Simulation summary

When NbTi<sub>2</sub>Te<sub>5</sub>Se [Cm] is calculated with r2SCAN+SOC (remark: doubtful: it includes the strain energy of another functional's geometry), the energy relative to the composition-weighted average of NbTi<sub>2</sub>Te<sub>6</sub> and NbTi<sub>2</sub>Se<sub>6</sub> in their C2/m forms is -0.654 meV atom⁻¹.